DFT results

Cu₃Co₄ (P3m1, No. 156), substitutional Ni impurity at the Co site (site 8 of 8), 4.17% Ni / DFT-PBEsol / density of states within about 0.4 eV of the Fermi energy 0.793 states/eV per atom / DOS spin polarization near EF -49.72 % / cell spin magnetic moment 36.54 μ_B / maximum spin magnetic moment on a single atom 1.632 μ_B
aragonite-type PbCO₃, (001) surface plane, 8.6 Å film / HSE06@PBE / VBM depth below vacuum 7.29 eV
Sb₂Se₃ (Pnma, No. 62), 2D sheet, 1 layer / RPBE+D3 / electron affinity χ 3.97 eV [expt.: Sb2Se3 (Pnma): electron affinity = 4.15 eV]
FeB (I4₁/amd, No. 141), (110) surface plane, 5.1 Å film / DFT (r2SCAN) (remark: doubtful: it includes the strain energy of another functional's geometry) / surface formation energy 2.16 J/m2
Hg₂ZnCd₉S₁₂ (Cm, No. 8) / DFT (r2SCAN) / volume per atom 25.0 Å^3/atom
InAl4Sb5 (Imm2), (100) surface, 8.9 Å film / hybrid DFT (HSE06) / calculated smallest valence-to-conduction band gap at the same k-point 1.414 eV
ordered HgS₀.₅Te₀.₅ (R3m, No. 160), (112̄0) surface plane, 8.8 Å film / AM05 / electron affinity χ 4.12 eV
Si4GeSn3 (P2), Bi substituting for Si (site 1 of 3), 12.5% Bi / DFT-PBE / density of states within about 0.4 eV of the Fermi energy 0.190 states/eV per atom